{"formula": "MgHfAu2Si2", "sg": "P-6m2, hexagonal", "xc": "r2SCAN-L", "density of states within about 0.2 eV of the Fermi energy [states/eV per atom]": 0.243}
{"formula": "Ca2CdTe2S", "sg": "Immm, orthorhombic", "xc": "PBEsol", "bulk modulus K [GPa]": 47}